When the V_S⁰ defect in SnSiS₂Se₂ in #5 (under +3% of biaxial strain in the (001) plane ({110} on the underlying tetragonal axes), 30-atom cell, from the pure elements) is calculated with PET-MAD-S 1.6+D3(BJ) (machine-learned potential), the E_f is 2.1 eV.

We ran PET-OMat-S (machine-learned potential) on the V_Na⁰ defect in ZnNaAs in #129 (24-atom cell, from the pure elements) and found that its E_f is 1.2 eV.